According to DFT (r2SCAN), the (110) surface of TiNb2CN2 (I4/mmm) (4.3 Å film) has a calculated band gap of 0.00 eV. At the DFT (r2SCAN) level, the (010) surface of InAl4P4As (Imm2) (7.9 Å film) shows a surface energy of 0.90 J/m². According to DFT (PBEsol), trigonal LaPt$_{2}$PdSi$_{2}$ (P$\bar{3}$m1, #164) has an elastic constant C33 of 183.2 GPa, an elastic constant C44 of 55.83 GPa, a Poisson's ratio (Hill average) of 0.347, a longitudinal speed of sound in a polycrystal of 4.496 km/s, a transverse speed of sound in a polycrystal of 2.178 km/s and an elastic Debye temperature of 279.8 K. According to rev-vdW-DF2, the tetragonal SrMgAu$_{5}$ (100) surface (I$\bar{4}$m2, #119) (t$_{film}$ = 3.6 Å) (remark: doubtful) has a density of states within about 0.2 eV of the Fermi level of 0.384 states/eV per atom.